Simulation summary

PET-OMat-S (machine-learned potential) gives PbSnCdTe3 (lead tin cadmium telluride) (Imm2) a ΔE_f of -0.33 eV per atom.
PET-OMat-S (machine-learned potential) predicts that Ga3AlN2As2 (Pm) has a ΔE_f of -0.30 eV per atom.
PBEsol gives Hg2MgO3 (Cmc21) a ΔE_f of -1.06 eV per atom.
LDA predicts that triclinic tungstia (remark: doubtful: it includes the strain energy of another functional's geometry) has a ΔE_f of -2.62 eV per atom. Experimentally, it has a formation enthalpy of -843 kJ/mol (triclinic).
r2SCAN gives RbCdCO3F (P-6m2) a ΔE_f of -1.90 eV per atom.
r2SCAN gives TiCoGe (titanium cobalt germanide) (P63/mmc) a ΔE_f of -0.48 eV per atom.
PBEsol gives intermetallic ZrNbMn2 (I41/amd) (spins ferromagnetic) a ΔE_f of -0.11 eV per atom.
PBEsol predicts that NbTa2Ge2Si4 (Fmm2) has a ΔE_f of -0.44 eV per atom.
LDA gives Mo4S7Te (P3m1) (remark: doubtful: it includes the strain energy of another functional's geometry) a ΔE_f of -0.92 eV per atom.
WC predicts that Hf2Co3NiSi4 (hafnium cobalt nickel silicide) (C222) (remark: doubtful: it includes the strain energy of another functional's geometry) has a ΔE_f of -0.80 eV per atom.
LDA gives intermetallic PtFe5 (C2/m) (spins ferromagnetic) (remark: doubtful: it includes the strain energy of another functional's geometry) a ΔE_f of 0.03 eV per atom.
BEEF-vdW gives La4IrO7 (lanthanum iridium oxide) (C2/m) (remark: doubtful: it includes the strain energy of another functional's geometry) a ΔE_f of -2.98 eV per atom.
PBEsol gives Cd5Be2Se2Te5 (R3m) a ΔE_f of -0.33 eV per atom.
PET-OMat-S (machine-learned potential) gives Na2LiCu3Si6 (sodium lithium copper silicide) (R32) a ΔE_f of 0.21 eV per atom.
r2SCAN predicts that BiPTe2S4 (P1) (remark: doubtful: it includes the strain energy of another functional's geometry) has a ΔE_f of -0.13 eV per atom.
PET-OMAD-S (machine-learned potential) gives Re2GaC (rhenium gallium carbide) (P-6m2) a ΔE_f of 0.09 eV per atom.
PET-MAD-S 1.6 (machine-learned potential) predicts that IrSb (iridium antimonide) (P63mc) has a ΔE_f of 0.22 eV per atom.
PET-OMat-S (machine-learned potential) gives intermetallic RuPtAgAl (F-43m) a ΔE_f of -0.03 eV per atom.
r2SCAN predicts that A15 Nb3Pt (Pm-3n) has a ΔE_f of -0.47 eV per atom.
r2SCAN predicts that MgLaScO4 (magnesium lanthanum scandium oxide) (Aem2) has a ΔE_f of -3.41 eV per atom.
r2SCAN predicts that MgZn3Cd6S2Te8 (P1) has a ΔE_f of -0.66 eV per atom.
MACE-MPA-0 (machine-learned potential) predicts that intermetallic Hf2FeIr (P4/mmm) has a ΔE_f of -0.64 eV per atom.
r2SCAN gives Sc2Rh4Pd2B (I4/mmm) a ΔE_f of -0.81 eV per atom.
r2SCAN+D3(BJ) gives NbWMo2Se8 (niobium tungsten molybdenum selenide) (Imm2) a ΔE_f of -0.77 eV per atom.